formula	space group	method	mean distance from Cu to its 8 nearest neighbours [Å]
Cu5NiAl6	P2/m	DFT (r2SCAN)	2.554